DFT results

According to PET-OMat-S (machine-learned potential), InGa2PAs2 in P3m1 (+3% [11-20] uniaxial strain) (remark: without LO-TO splitting) has a maximum zone-center phonon frequency (no LO-TO splitting) of 310 cm⁻¹.

According to CHGNet 0.3.0 (machine-learned potential), a sheet of Ge2SSe (remark: doubtful: it relaxed to a cell whose proportions differ from the given one's by over 8%) has a min. optical phonon freq. at Γ (imag. as negative) of 60.90 cm⁻¹.